1. CdS in P63mc, slip by 1/3[-12-10] on (10-10), between atomic planes 2.42 Å apart, under 3% tensile strain along the plane's normal, counting the work against that constant stress: LDA on r2SCAN geometries (remark: not checked against measurements) unstable stacking fault energy γ_usf with relaxation only normal to the slip plane 597 mJ/m²
2. Mg in P6₃/mmc, γ-line for a rigid shift of 1/3[1̄1̄23] on the (112̄2) plane: r2SCAN (remark: not checked against measurements) γ_us (normal and lateral relaxation) 466 mJ/m², normalized displacement at the GSFE curve maximum, with sideways relaxation also allowed 0.71
3. BAs in F4̄3m, γ-line for a rigid shift of 1/2[11̄0] on the (111) plane, in the shuffle set, with 10×10²⁰ free holes per cm³: HSE06 on r2SCAN geometries (remark: not checked against measurements) γ_us (normal and lateral relaxation) 3083 mJ/m²
4. Ge in Fd3̄m, γ-line for a rigid shift of 1/2[11̄0] on the (111) plane, in the shuffle set, under 2% compressive biaxial strain in the plane: PBEsol on r2SCAN geometries (remark: not checked against measurements) unstable stacking fault energy γ_usf with relaxation only normal to the slip plane 1099 mJ/m²
5. WSi₂ in I4/mmm, glide by [100] on the (011) slip plane, between atomic planes 0.99 Å apart, under 2% compressive biaxial strain in the plane: LDA on r2SCAN geometries (remark: not checked against measurements) unstable stacking fault energy γ_usf with relaxation only normal to the slip plane 2288 mJ/m²
6. Re in P6₃/mmc, γ-line for a rigid shift of 1/3[1̄21̄0] on the (101̄0) plane: RPBE on r2SCAN geometries (remark: not checked against measurements) unstable stacking fault energy γ_usf with relaxation only normal to the slip plane 913 mJ/m²
7. MoC in P6̄m2, γ-line for a rigid shift of 1/3[112̄0] on the (0001) plane: RPBE on r2SCAN geometries (remark: not checked against measurements) γ_us (normal and lateral relaxation) 2034 mJ/m²
8. HfN in Fm3̄m, γ-line for a rigid shift of 1/2[110] on the (001) plane: RPBE on r2SCAN geometries (remark: not checked against measurements) unstable stacking fault energy γ_usf with relaxation only normal to the slip plane 2154 mJ/m²
9. ZnS in F-43m, slip by 1/6[11-2] on (111), in the glide set, under 2% tensile biaxial strain in the plane: PBEsol on r2SCAN geometries (remark: not checked against measurements) unstable stacking fault energy γ_usf with relaxation only normal to the slip plane 727 mJ/m², generalized stacking fault energy (GSFE) at the end of the slip path, relaxed only normal to the fault plane 17.1 mJ/m²
10. InAs in F-43m, slip by 1/6[11-2] on (111), in the glide set, with 2×10²⁰ free holes per cm³: HSE06 on r2SCAN geometries (remark: not checked against measurements; the cell has little or no gap) unstable stacking fault energy γ_usf with relaxation only normal to the slip plane 990 mJ/m², generalized stacking fault energy (GSFE) at the end of the slip path, relaxed only normal to the fault plane 25.8 mJ/m²
11. SiC in F4̄3m, γ-line for a rigid shift of 1/6[112̄] on the (111) plane, in the glide set, with 2×10²⁰ free holes per cm³: HSE06 on r2SCAN geometries (remark: not checked against measurements) unstable stacking fault energy γ_usf with relaxation only normal to the slip plane 2978 mJ/m², generalized stacking fault energy (GSFE) at the end of the slip path, relaxed only normal to the fault plane 3.2 mJ/m²
12. GaN in P63mc, slip by 1/3[-1-123] on (11-22), between atomic planes 1.02 Å apart: HSE06 on r2SCAN geometries (remark: not checked against measurements) γ_us (normal and lateral relaxation) 3275 mJ/m²
13. ZnSe in F4̄3m, γ-line for a rigid shift of 1/2[11̄0] on the (111) plane, in the shuffle set, with 2×10²⁰ free electrons per cm³: PBEsol on r2SCAN geometries (remark: not checked against measurements) γ_us (normal and lateral relaxation) 690 mJ/m²
14. AlSb in F4̄3m, γ-line for a rigid shift of 1/2[11̄0] on the (111) plane, in the glide set: HSE06 on r2SCAN geometries (remark: not checked against measurements) γ_us (normal and lateral relaxation) 1143 mJ/m²
15. ZnTe in F-43m, slip by 1/2[1-10] on (111), in the shuffle set, with 2×10²⁰ free electrons per cm³: HSE06 on r2SCAN geometries (remark: not checked against measurements) γ_us (normal and lateral relaxation) 614 mJ/m²
16. IrSi in Pnma, glide by [010] on the (101) slip plane, between atomic planes 1.69 Å apart, axes b < a < c: LDA on r2SCAN geometries (remark: not checked against measurements) unstable stacking fault energy γ_usf with relaxation only normal to the slip plane 1503 mJ/m²
17. PtAl2 in Fm-3m, slip by 1/2[1-10] on (110), between atomic planes 2.09 Å apart: r2SCAN (remark: not checked against measurements) unstable stacking fault energy γ_usf with relaxation only normal to the slip plane 1435 mJ/m², normalised shear displacement at the peak of the γ-line, out-of-plane relaxation only 0.5, ideal shear strength (atoms relaxed only normal to the slip plane) 10.63 GPa
18. TiSi in Pnma, glide by [010] on the (001) slip plane, between atomic planes 1.28 Å apart, axes b < c < a: RPBE on r2SCAN geometries (remark: not checked against measurements) unstable stacking fault energy γ_usf with relaxation only normal to the slip plane 2811 mJ/m²
19. CoAl in Pm3̄m, glide by [001] on the (110) slip plane, under 3% tensile strain along the plane's normal, counting the work against that constant stress: PBEsol on r2SCAN geometries (remark: not checked against measurements) unstable stacking fault energy γ_usf with relaxation only normal to the slip plane 1617 mJ/m²
20. TiGe₂ in Fddd, glide by [010] on the (101) slip plane, between atomic planes 1.03 Å apart, axes b < a < c: LDA on r2SCAN geometries (remark: not checked against measurements) γ_us (normal and lateral relaxation) 1872 mJ/m²
21. ZnO in P6₃mc, γ-line for a rigid shift of 1/3[11̄00] on the (0001) plane, in the glide set, with 2×10²⁰ free holes per cm³: HSE06 on r2SCAN geometries (remark: not checked against measurements) unstable stacking fault energy γ_usf with relaxation only normal to the slip plane 1006 mJ/m², generalized stacking fault energy (GSFE) at the end of the slip path, relaxed only normal to the fault plane 80.8 mJ/m²
22. Ir in Fm3̄m, γ-line for a rigid shift of 1/6[112̄] on the (111) plane, beside an intrinsic fault, as in twinning: RPBE on r2SCAN geometries (remark: not checked against measurements) γ_us (normal relaxation only, referenced to perfect crystal) 859 mJ/m², generalized stacking fault energy (GSFE) at the end of the slip path, referenced to the perfect crystal, relaxed only normal to the fault plane 336 mJ/m²
23. Cu₃Ge in Pmmn, glide by [001] on the (010) slip plane, between atomic planes 2.08 Å apart, axes b < c < a: RPBE on r2SCAN geometries (remark: not checked against measurements) unstable stacking fault energy γ_usf with relaxation only normal to the slip plane 736 mJ/m²
24. V in Im3̄m, γ-line for a rigid shift of 1/2[11̄1] on the (110) plane, under 3% compressive strain along the plane's normal, counting the work against that constant stress: r2SCAN (remark: not checked against measurements) unstable stacking fault energy γ_usf with relaxation only normal to the slip plane 815 mJ/m², normalised shear displacement at the peak of the γ-line, out-of-plane relaxation only 0.5, ideal shear strength (atoms relaxed only normal to the slip plane) 9.92 GPa